First-principles data

Crystal & Symmetry & System & Method & Remark & Result \\
\hline
Zr₂SiN₄ & Fd-3m, no. 227 & - & r2SCAN & - & DOS near EF (about ±0.4 eV) 0.245 states/eV per atom; isotropic shear modulus μ (Hill approximation) 142.9 GPa; Young's modulus E in the Hill approximation 358.1 GPa; stiffness matrix element C11 432.8 GPa; stiffness matrix element C12 145.7 GPa; stiffness matrix element C44 142.5 GPa \\
ordered W₀.₂₅Mo₀.₇₅O₂ & P2/m, no. 10 & - & r2SCAN & - & DOS near EF (about ±0.4 eV) 0.363 states/eV per atom \\
Zr₅Sn₃Se & P6₃/mcm, no. 193 & +1.6% (0001) biaxial strain & PBEsol & - & DOS near EF (about ±0.4 eV) 0.481 states/eV per atom; strain energy per atom 9.016 meV per atom; average in-plane stress (tensile positive) 4.213 GPa \\
ordered Hf₀.₅Zr₀.₅NbO₄ & Pmm2, no. 25 & +1.5% (001) biaxial strain & PBEsol & doubtful: the average over energy may be far from the value at the Fermi level itself, and can even change the other way & DOS near EF (about ±0.4 eV) 0.504 states/eV per atom \\